First-principles data

compound & system & theory & remark & result \\
\hline
amorphous oxide with a metal composition of In:Ga:Zn = 3:1:1 & defect-free, quenched sample 7 & r²SCAN ΔSCF & such values missed their lab check; a learned potential made the glass & Δ(ΔBE) vs. crystalline In$_2$O$_3$ (mean O 1s BE minus mean In 3d BE) 0.02 eV; change in mean [BE(O 1s) − BE(Ga 2p)] vs. crystalline β-Ga$_2$O$_3$ -0.34 eV; Δ(ΔBE) vs. crystalline ZnO (mean O 1s BE minus mean Zn 2p BE) -0.53 eV \\
amorphous oxide with a metal composition of In:Ga:Zn = 2:1:2 & defect-free & LAK ΔSCF on r²SCAN geometries & such values missed their lab check; a learned potential made the glass & sample-minus-crystalline In$_2$O$_3$ shift in the mean O 1s − In 3d binding-energy difference, max over 7 quenched samples 0.13 eV; 1σ variation of the shift in mean ΔBE(O 1s − In 3d) across 7 quenched models 0.05 eV; average over 7 quenched samples of the change in the mean O 1s less Zn 2p binding-energy difference relative to crystalline ZnO -0.40 eV; lowest value over 7 quenched samples of the change in the mean O 1s less Zn 2p binding-energy difference relative to crystalline ZnO -0.48 eV; sample-minus-crystalline ZnO shift in the mean O 1s − Zn 2p binding-energy difference, max over 7 quenched samples -0.29 eV; 1σ variation of the shift in mean ΔBE(O 1s − Zn 2p) across 7 quenched models 0.06 eV \\